DFT results

BiFeO4 (Cmmm); r2SCAN+U; energy of a vacancy of O in a face 0.91 eV
hafnium zirconium oxide (Hf₂ZrO₆) (P2₁/c); r2SCAN; bulk modulus 199 GPa
copper tungsten oxide (Cu₂WO₄) (Cmc2₁); r2SCAN+U; net moment 0.00 μB per atom
Sr₃LaC₂N₄F₅ (Cm); HSE06; calculated least direct gap 5.63 eV; density 4.41 g/cm³; energy above competing phases 17 meV/atom
lanthanum bismuth aluminum oxide (LaBiAl₂O₆) (R3); r2SCAN; energy of formation -2.95 eV per atom
BeLa₇Ca₁₆Sb₈O₄₈ (P1); r2SCANh; calculated band gap 1.88 eV
Zr24IrO47 (P1); r2SCAN; volume 12.0 Å³ per atom
CuZn₂Al intermetallic (Pmm2); r2SCAN; energy above competing phases 74 meV/atom; cohesive energy 2.66 eV/atom; states at Fermi level 0.22 per eV per atom